Calculated properties

formula	symmetry	experimental value	theory	remark	heat of formation [eV/atom]
Ba1 O3 Pb1 Sn1	Cc, monoclinic	-	BEEF-vdW	-	-1.84
Ca1 O4 Pb1 Rb2	P2/m, monoclinic	-	SevenNet-l3i5 (machine-learned potential)	-	-1.62
Al3 B1 In1 P5	R3m, rhombohedral	-	PET-OMat-S (machine-learned potential)	-	-0.30
ScAlNAs	R3m	-	rev-vdW-DF2	doubtful: it includes the strain energy of another functional's geometry	-0.84
Au1 Ca1 Cu1 La1	F-43m, cubic	-	HSE06	doubtful: it includes the strain energy of another functional's geometry	-0.47
Hg1 Mg2 Te4 Zn1	R3m, rhombohedral	-	PET-MAD-S 1.6 (machine-learned potential)	-	-0.73
Ga2InSbTe6	Cm	-	HSE06+D3(BJ)	doubtful: it includes the strain energy of another functional's geometry	-0.21
Mg2AlSn	I4/mmm	-	PBEsol	-	-0.07
Ru1 Ta1 W4	Cmm2, orthorhombic	-	MACE-MPA-0 (machine-learned potential)	-	0.01
F6 K1 Rh1	R-3, rhombohedral	-	PBEsol	-	-1.86
Hf1 Pt2 Se8 Sn1	P2/m, monoclinic	-	rVV10	-	-0.53
NbTaS3Te	P3m1	-	HSE06+D3(BJ)	-	-1.04
Br4 I2 In1 Mg1 Tl1	C2, monoclinic	-	PBEsol	-	-1.09
Ag1 Au1 La2	Amm2, orthorhombic	-	PBEsol	-	-0.51
Ba2 Sr1 Zn1	P4mm, tetragonal	-	PET-OMAD-S (machine-learned potential)	-	-0.06
NaInGeO4	I-4	-	MACE-MPA-0 (machine-learned potential)	-	-1.82
HfTiOS	R3m	-	r2SCAN	-	-1.95
Cu1 La2 Si1	Amm2, orthorhombic	-	SevenNet-0 (machine-learned potential)	-	-0.50
Hg1 Mg1 Se1 Te3 Zn2	Pm, monoclinic	-	MACE-MPA-0 (machine-learned potential)	-	-0.53
Br2 Cl2 Cs1 Mg1 Rb1	I4mm, tetragonal	-	PET-OMat-S (machine-learned potential)	-	-1.97
ZnGa2O4	Imma	-	HSE06	-	-1.83
As2 Cs2 Cu3 K1	R-3m, rhombohedral	-	TM	-	-0.18
GaIn2As2Sb	P3m1	-	r2SCAN	-	-0.28
L12 VPd₃	-	-	SevenNet-l3i5 (machine-learned potential)	-	-0.23
Rb1 S2 Y1	P-3m1, trigonal	-	SOGGA	-	-1.82
Cd1 Mg2 Se1 Te2	I-4m2, tetragonal	-	r2SCAN	-	-1.01
CaCd3F4Cl4	Pm	-	SevenNet-0+D3(BJ) (machine-learned potential)	-	-2.11
Au2 Ca1 P2 Sr1	Imm2, orthorhombic	-	LDA	-	-0.98
stannite Cu₂CdSiTe₄	-	-	PBEsol	-	-0.13
ZrTiRu2N4	Pmmm	-	r2SCAN	-	-0.69
A15 Mo₃Ge	Pm-3n, cubic	formation enthalpy = -21 kJ/mol	vdW-DF-cx	-	-0.19
Co2 Ga2 Ge1	P-3m1, trigonal	-	AM05	-	-0.34